Calculated properties

compound & space group & system & theory & remark & result \\
\hline
Ni_3 supported on hydroxylated α-Al$_{2}$O$_{3}$ (0001) with 15.3 bridging OH/nm² & - & best structure from the search, no reaction with the substrate & rev-vdW-DF2 & the same calculation in r2SCAN+rVV10 missed its lab check; may include a change of the surface itself & adatom detachment energy (one atom, final state an isolated adatom) 1.68 eV \\
monoclinic Mo$_{3}$Al$_{8}$ & C2/m & point defect V$_{\mathrm{Al}}$, the 4i Al position whose shortest interatomic distance is 2.55 Å, to Mo, lattice parameter β = 101° & RPBE + dilute-defect thermodynamics & not checked against measurements & effective E$_{f}$ of the defect in stoichiometric material at low T 1.74 eV \\
bare Ru(0001) surface & - & RuO4 adsorbed on a full inhibitor layer of hexafluoroacetylacetone (enol) (bound by Hhfac → C5HO2F6* + ½ H2; 2.5 per nm²), less one molecule per cell,, surface cell area 1.57 nm², p = 10 Pa & transition-state theory on rev-vdW-DF2//r2SCAN+rVV10 & not checked against measurements; with estimated vibrations & log10 of the fractional coverage of physisorbed or chemisorbed intact molecules in equilibrium with the gas at 250 °C, not counting reactions 0.0 \\
dissociation of adsorbed AlH$_{2}$(N(CH$_{3}$)$_{3}$) into adsorbed AlH(N(CH$_{3}$)$_{3}$) and an adsorbed H atom on the (111) surface of Ir & - & - & rev-vdW-DF2 & - & breaking Al-H bond distance at the TS 2.83 angstrom; abs(ν$_{imag}$) at the TS, rigid slab 93 1/cm; Q$_{ads}$^TS (Bader, net) 1.71 e; ZPE correction to the forward barrier -0.06 eV \\
B3-type GaN with cation-site occupancies of 4.17% Zn and 4.17% Zr & - & fully relaxed, single Ga$_{44}$Zn$_{2}$Zr$_{2}$N$_{48}$ SQS & HSE06 on r2SCAN+rVV10 geometries & this method missed its lab check & computed band-gap energy (counting any defect levels) 2.6 eV \\
bare C54 TiSi$_{2}$(001) surface & - & reaction HfCl4 → HfCl3* + Cl* at a full inhibitor layer of trimethoxy(propyl)silane (bound by Si(nPr)(OMe)3 → SiC5H13O2* + CH3O*; 1.3 per nm²), surface cell area 1.57 nm², p = 10 Pa & transition-state theory on rev-vdW-DF2//r2SCAN+rVV10 & not checked against measurements; from a constrained structure, not a true saddle; the inhibitors move aside, over an unknown barrier; the slab has a lower form; with estimated vibrations & log10 of the back-reaction rate constant in s⁻¹ at 250 °C 9.7; decadic logarithm of the reaction probability per incident molecule at 250 °C 0.0 \\
La/Nb co-substituted Pca2₁ HfO$_{2}$ (La on 6.25% of cation sites, Nb on 6.25% of cation sites) & - & zero pressure, single Hf$_{28}$La$_{2}$Nb$_{2}$O$_{64}$ SQS realization, uniform (no nucleation or domain walls) switching via Pbcm with through-plane O displacement past the cations & HSE06 on r2SCAN+rVV10 geometries & not checked against measurements & ferroelectric switching barrier 174.2 meV per formula unit \\
amorphous InGaZnO4 (cooled at 3 K/ps) & - & O atom (bonded to 1 In, 2 Ga and 1 Zn at 1.84 to 2.34 Å), defect-free, quenched sample 7 & r2SCAN with semicore states & such values missed their lab check; a learned potential made the glass & ¹⁷O quadrupolar coupling constant C_Q 4.23 MHz \\
atomic O adsorbed on Ru/Si-terminated CsCl-type RuSi(110) precovered with 13.4 O per nm² & - & 0.97 nm² surface supercell & rev-vdW-DF2 & the surface itself rearranges; the layer rearranges into a lower form than its reference; may include a further rebuilding of the surface & net atoms-in-molecules (AIM) charge of the adsorbate -1.52 e; work function shift upon adsorption 0.11 eV; highest adsorbate normal-mode frequency (harmonic approximation) 627 1/cm \\
clean GaAs(001)-β2(2×4) & - & reaction GaCl(g) → GaCl* (adsorption of a growth species), 2.55 nm² cell & HSE06-D3(BJ)//r2SCAN+rVV10 & not checked against measurements & E$_{ad}$ (< 0 for a bound adsorbate) -1.65 eV \\
Ge-I & - & N$_{\mathrm{Ge}}$–Sn$_{\mathrm{Ge}}$ complex, at the measured lattice, charge +1, atom: Ge with 1 N at 2.09 Å and 3 Ge at 2.49 to 2.52 Å, 2.1 Å from the defect & r2SCAN ΔSCF & such values missed their lab check; one k-point can split like atoms by about 0.3 eV; less sure, as charge may have moved towards the hole & ΔE$_{B}$(Ge 2p) relative to the perfect crystal 0.81 eV; final-state term of the Ge 2p CLS (referenced to the defect-free bulk) 0.05 eV \\
Al$_{2}$SiO$_{5}$ in the amorphous state & - & reaction Si-O + H2O → Si-OH + H-O of one molecule with one Si-O bond, for cleavage of an individual 1.57 Å Si–O bond chosen for a low-lying transition state, target Si bearing 4 O, departing O shared by 1 Si and 1 Al, bridging angle 147° & transition-state theory on r2SCAN+rVV10 & not checked against measurements; a learned potential made the glass; other bonds change too; includes the molecule's move from another atom, where it may react more easily; the attacked bond doesn't fully break; no tunnelling or back reaction & log10 of the frequency factor in s⁻¹ at 25 °C, zero-point term included 13.2; log10 of the frequency factor in s⁻¹ at 400 °C, zero-point term included 13.1; log10 of the frequency factor in s⁻¹ at 900 °C, zero-point term included 13.1 \\
gas-phase dissociation SiMe(NH2)3⁺ → Si(NH2)3 + CH3⁺ & - & - & ωB97M-V//ωB97X-D3(BJ) & not checked against measurements & D(0 K) 5.35 eV \\
GaSb & F-43m & Frank partial of interstitial type, Burgers vector 1/3⟨111⟩, line along ⟨110⟩, fault plane (111), lowest core structure found, dipole array with cores 22 Å apart & dielectric-dependent r2SCAN hybrid on r2SCAN geometries & the same calculation in HSE06 missed its lab check; the cell has little or no gap, so it may not be converged; an electronic state is unsure & highest occupied electronic state of the two cores, referenced to the bulk valence band edge (bulk E$_{g}$ = 0.7 eV) 0.17 eV; lowest unoccupied level relative to the bulk VBM (over both cores, bulk band gap 0.7 eV) 0.34 eV \\
gaseous Si(allyl)Me3 & - & name: (allyl)trimethylsilane & ωB97X-D3(BJ) & - & shortest Si–C bond length (central atom to ligand) 1.873 angstrom; longest center-to-ligand Si–C distance 3.712 angstrom; ∠C–Si–C 110 degrees; smallest C-Si-allyl angle 90 degrees; largest C-Si-allyl angle 135 degrees \\
CoSn-type InNi & - & geometry optimized at the r²SCAN level & HSE06 & - & ρ₀λ product along a (constant mean free path approximation) 33.3 ×10⁻¹⁶ Ω m²; product of bulk resistivity and electron mean free path for current along c, with constant mean free path 6.15 ×10⁻¹⁶ Ω m²; product of bulk resistivity and electron mean free path ρ$_{0λ}$ (constant λ, conductivity averaged over directions) 13.5 ×10⁻¹⁶ Ω m² \\
fluorinated ($\bar{1}$11) face of monoclinic-phase HfO$_{2}$ carrying 18.3 fluorine atoms per square nanometer & - & surface F atom (bonded to 2 Hf; 0.3 Å below the adsorbate-free surface's top heavy atom; one of 3 alike) beside intact adsorbed SiMe3(NMe2), adsorbate coverage of 0.76 per nm² & r2SCAN+rVV10 & the surface is metastable, as it has a lower form; a bond of the surface opens & d$_{min}$(F–Hf) 2.06 angstrom; length of the longest fluorine–hafnium bond 2.21 angstrom \\
gas-phase reaction YH3 + H2O → YH2(OH) + H2 & - & - & ωB97M(2)//PBE0-D3(BJ) & not checked against measurements & enthalpy change of the reaction at 298 K -192.4 kJ/mol \\
TaB2 & P6/mmm & interstitial Cu & RPBE on r2SCAN geometries & not checked against measurements; it pushes an atom of B off its site & E$_{sol}$(Cu) vs. bulk Cu 5.73 eV \\
B1 MgO & - & Na$_{\mathrm{Mg}}$–V$_{\mathrm{Mg}}$ complex, energetically preferred configuration in each charge state & r²SCAN & the supercell may bias an open shell's anisotropy; not checked against measurements & lower bound over defect orientations of the formation energy change per unit tensile biaxial strain in the (001) plane, charge +1, Fermi level at VBM -89 meV/%; (dE_f/dε_∥)_max over orientations, (001) biaxial strain, tension positive, q = +1, E$_{F}$ = E$_{VBM}$ -86 meV/%; strain derivative of the defect formation energy for uniaxial stress along [110] (tensile strain positive), charge state +1, E$_{F}$ at the VBM, minimum over defect orientations -54 meV/%; upper limit over orientations of the formation energy vs. tensile strain slope, uniaxial stress along [110], charge +1, Fermi energy at the valence band edge -28 meV/% \\
atomic H adsorbed on GaN(10-10), with one F on each top Ga and one H on each top N & - & 1.01 adsorbates per nm² & RPBE-D3//r2SCAN+rVV10 & not checked against measurements; a self-trapped state could be lower; the gap nearly closes, so it's sensitive to the cell and method & adsorption energy, defined as E(adsorbate/surface) − E(surface) − E(free adsorbate) -0.65 eV; binding energy relative to ½ H$_{2}$ (negative = more stable than ½ H$_{2}$) 1.64 eV \\
aqueous-phase OH⁻-induced scission of the silicon–nitrogen bond in SiH(NH$_{2}$)$_{2}$-NHSiH$_{3}$ (a cluster representing hydrogen-rich nitride or polysilazane) & - & 3 additional explicit H₂O, etchant at 1 mol L⁻¹, alternative pathway (associative) rather than the lowest found & LC-ωPBE-D3(BJ)/SMD//B3LYP-D4 & this method missed its lab check; ωB97M-V's Si-N barriers are far below those from measured etch rates & largest free energy barrier at 25 °C measured from the reactants or any preceding minimum 60.1 kJ/mol \\
gaseous RuCl3(NH2)⁻ & - & quartet, anion of: amidotrichlororuthenium & ωB97X-D3(BJ) & a ground state's spin is unsure & Hirshfeld charge on Ru 0.37 e; Hirshfeld q$_{min}$(Cl) -0.41 e; highest Hirshfeld charge on any Cl atom -0.36 e; stockholder (Hirshfeld) charge on the amido ligand -0.23 e; Ru Hirshfeld spin population 2.38; minimum stockholder (Hirshfeld) spin population at an individual Cl atom 0.12 \\
4H-SiC & - & F$_{\mathrm{i}}$–O$_{\mathrm{i}}$ complex, 4H polytype, charge 0, spin 1/2, about Cs symmetry, nucleus: F with 2 Si at 1.80 to 2.06 Å, part of the defect, 2.09 Å from the atom with the most spin & PBEsol on HSE06 geometries & this charge is never the stable one & atomic spin population (Voronoi partitioning) 0.041 electrons \\
Bi substituting for Al at the Σ7 (321)[-111] symmetric tilt grain boundary in fcc Al & - & coverage of 1 Bi per 0.30 nm² of grain boundary, strained in tension perpendicular to the boundary at 0 K without Poisson contraction, 52-site bicrystal supercell with a smallest lateral dimension of 4.9 Å and boundaries separated by 14 Å & PBEsol & not checked against measurements; a rearranged structure's, as it gave way in part first, so it may depend much on the loading steps; usually a few % past an instability & ideal tensile strength (maximum normal stress) 8.1 GPa \\
Rh & Fm-3m & under a constant hydrostatic tension of 2 GPa, in tension along [100], other stresses relaxed, stress and strain counted from the hydrostatic state & RPBE & past the first instability in r2SCAN & Cauchy stress at 12.5% tensile strain 25.6 GPa; Cauchy stress at 15% tensile strain 27.3 GPa; Cauchy stress at 17.5% tensile strain 28.2 GPa; Cauchy stress at 20% tensile strain 29.0 GPa; Cauchy stress at 22.5% tensile strain 29.7 GPa; Cauchy stress at 25% tensile strain 30.2 GPa \\
planar-constrained hexagonal h-GaN with 16.7% of the cations replaced by Y & - & epitaxially strained to the (0001) plane of the wurtzite phase at +3% biaxial strain, single Ga$_{40}$Y$_{8}$N$_{48}$ SQS & HSE06 on r2SCAN+rVV10 geometries & not checked against measurements & energy relative to the wurtzite film 328.6 meV per formula unit \\
polar Pca2₁ phase of HfO$_{2}$ with 12.5 cat.% Al and compensating vacancies on 3.12% of O sites & - & (001) film, +2% biaxial strain, one Hf$_{28}$Al$_{4}$O$_{62}$ SQS & LDA & not checked against measurements; a more distorted form of the stress-free polar phase is lower & a-axis length 5.286 angstrom; b lattice parameter 5.035 angstrom; unit-cell edge c 4.921 angstrom \\
a stack of monoclinic HfO2(010) between Mo(110) electrodes with 5.6 more O per nm² & - & interface 1 & HSE06 & one small model of the interface; this method failed its lab check & electron Schottky barrier height at the metal/oxide interface 1.72 eV \\
transition structure for RhH$_{2}$Cl(CO)$_{3}$ formation from RhH(CO)$_{3}$ and HCl by gas-phase oxidative addition & - & singlet reaction channel & ωB97X-D3(BJ) & - & abs(ν$_{imag}$) 769 1/cm; sum of Hirshfeld charges on the atoms of the first reactant 0.18 e \\
ZrAl & Cmcm & jump of one host Zr atom into a neighboring Zr vacancy, 3.37 Å jump with fractional vector 1, 0, 0 & RPBE & not checked against measurements & migration energy E$_{m}$ 2.29 eV \\
NH$_{2}$ adsorbed on TiN(111) terminated by a complete O layer on the sites of the next N layer & - & molecularly adsorbed at 1.08 per nm² & r2SCAN+rVV10 & an idealized termination; a bond of the surface opens & energy cost of deforming the surface to its adsorbed geometry 1.66 eV; molecular deformation energy on adsorption 0.05 eV; interaction energy between the deformed adsorbate and the deformed surface -4.54 eV; non-local van der Waals contribution to the adsorption energy 0.01 eV; ZPE change on adsorption 0.13 eV; harmonic wavenumber of the highest-frequency adsorbate mode 3622 1/cm \\